PBEsol predicts that strontium calcium magnesium antimonide (Sr2CaMg6Sb6) (space group P-31m, #162) has a bulk modulus B of 41 GPa.